First-principles data

molybdenum mononitride in P63/mmc, hexagonal, +2.4% biaxial strain parallel to (11-20) by HISS (remark: without LO-TO splitting) -> top zone-centre optical mode 633 cm^-1